Calculated properties

RhGeSbO6 (P-31c) was studied in r²SCAN, where its volume equals 10.4 Å³/atom.
Within r²SCAN, LaCoRhSn$_2$ (P4/nmm, tetragonal) is found to have a volume of 21.1 Å³/atom.